First-principles data

pristine (-111) facet of m-HfO2, surface O atom (bonded to 3 Hf, and to Mo of the adsorbate; 1.2 Å below the adsorbate-free surface's top heavy atom) beside the adsorbed product of the step MoO2Cl2 → MoO2Cl* + Cl*, surface concentration Γ = 0.76 nm⁻²; HSE06 ΔSCF on r²SCAN+rVV10 geometries (remark: its lab check passed, but had no case like this; the product may have lower forms); binding energy Eb of the oxygen 1s level with respect to the vacuum level of the surface without adsorbates (calibrated to one measured line): 535.65 eV; EB(O 1s) − EB(substrate O 1s): 0.17 eV
bare Ge(100), with buckled dimers (p(2×2)), O atom (bonded to 2 Ge of the surface) of reacted O2 (split into 2 × O (on Ge)), coverage 0.78 per nm²; HSE06 ΔSCF on r²SCAN+rVV10 geometries (remark: other products may be lower); binding energy Eb of the oxygen 1s level with respect to the vacuum level of the surface without adsorbates (calibrated to one measured line): 534.47 eV
Mo(110) surface with a 1/2 ML (2×1) oxygen overlayer in threefold sites, surface O atom (bonded to 3 Mo, and to Ru of the adsorbate; 0.1 Å above the adsorbate-free surface's top heavy atom) beside reacted tricarbonyl(2,3-dimethylbutadiene)ruthenium (split into C8H10O2Ru (on Mo and O) and CO (on Mo)), surface concentration Γ = 0.89 nm⁻²; r²SCAN ΔSCF on r²SCAN+rVV10 geometries (remark: its lab check passed, but had no case like this; other products may be lower); O 1s BE (vs. EF, one-point calibration to experiment): 530.44 eV
hydroxylated (-111) surface of monoclinic ZrO2 with 4.5 bridging OH groups per nm², surface O atom (bonded to H and Zr, and to C of the adsorbate; 0.7 Å above the adsorbate-free surface's top heavy atom) beside intact adsorbed hexafluoroacetylacetone (enol), surface concentration Γ = 0.75 nm⁻²; PBEsol ΔSCF on r²SCAN+rVV10 geometries (remark: its lab check passed, but had no case like this; at best metastable, as a reacted form is lower; a bond of the surface opens); binding energy Eb of the oxygen 1s level with respect to the vacuum level of the surface without adsorbates (calibrated to one measured line): 537.83 eV; EB(O 1s) − EB(substrate O 1s): 3.00 eV
α-cristobalite SiO2(101) with 4.9 single silanols per nm², surface O atom (bonded to H and Si, and to Al of the adsorbate; level with the adsorbate-free surface's top heavy atom) beside intact adsorbed AlHMe2, coverage 0.61 per nm²; HSE06 ΔSCF on r²SCAN+rVV10 geometries (remark: its lab check passed, but had no case like this); binding energy Eb of the oxygen 1s level with respect to the vacuum level of the surface without adsorbates (calibrated to one measured line): 539.88 eV; EB(O 1s) − EB(substrate O 1s): 1.93 eV
hydroxylated α-Al2O3(0001) surface with 15.3 bridging OH groups per nm², surface O atom (bonded to 2 H and 2 Al; donating 3 H bonds to O; level with the adsorbate-free surface's top heavy atom) beside reacted hexafluoroacetylacetone (enol) (split into C5HF6O2 (with no bond to the surface) and H (on O)), surface concentration Γ = 0.73 nm⁻²; PBEsol ΔSCF on r²SCAN+rVV10 geometries (remark: its lab check passed, but had no case like this; other products may be lower); binding energy Eb of the oxygen 1s level with respect to the vacuum level of the surface without adsorbates (calibrated to one measured line): 537.55 eV; EB(O 1s) − EB(substrate O 1s): 3.21 eV
amorphous Si3N4 slab terminated by NH2 (4.3 nm⁻²) and NH (4.3 nm⁻²), O atom (in C6O6W; bonded to C; 5.4 Å above the adsorbate-free surface's top heavy atom) of reacted W(CO)6 (inserted into a surface Si-N bond), surface concentration Γ = 0.86 nm⁻²; HSE06 ΔSCF on r²SCAN+rVV10 geometries (remark: its lab check passed, but had no case like this; one small patch, and a learned potential made the glass; the surface is metastable, as it has a lower form; other products may be lower); binding energy Eb of the oxygen 1s level with respect to the vacuum level of the surface without adsorbates (calibrated to one measured line): 536.29 eV
(0001) face of wurtzite-structure ZnO after hydroxylation, carrying 5.6 OH bridges per nm², O atom (in ClMoO2; bonded to Mo) of the adsorbed product of the step O-H* + MoO2Cl2 → O-MoO2Cl* + HCl, surface concentration Γ = 0.92 nm⁻²; r²SCAN ΔSCF on r²SCAN+rVV10 geometries (remark: its lab check passed, but had no case like this; the slab has an unscreened polarization field; the slab's own field lowers the top's lines by roughly 0.2 eV against the substrate's; the product may have lower forms; less sure, as electrons probably drifted into a level that the hole pulls down); binding energy Eb of the oxygen 1s level with respect to the vacuum level of the surface without adsorbates (calibrated to one measured line): 534.02 eV; EB(O 1s) − EB(substrate O 1s): 0.75 eV